Computed values

At the ωB97X-D3(BJ) level, the silyl-transfer reaction WO2Cl2 + SiHCl3 → WO2(SiCl3)Cl + HCl in the gas phase shows a W-Cl distance (reacting bond in the first reactant) of 2.25 Å, a W-Cl Mayer bond order (reacting bond in the first reactant) of 1.09, a Hirshfeld charge on the W in the first reactant of 0.78 e, a H-Si distance (reacting bond in the second reactant) of 1.47 Å and a H-Si Mayer bond order (reacting bond in the second reactant) of 0.94.